PET-MAD-S 1.6 (machine-learned potential) run on MgCaRb2Sb2 [P-4m2] finished: stiffness matrix element C44 = 9.75 GPa, Poisson's ratio (Hill) = 0.240, polycrystalline longitudinal sound velocity = 3.280 km s⁻¹, polycrystalline transverse sound velocity = 1.918 km s⁻¹, Debye temperature from elastic constants = 189.8 K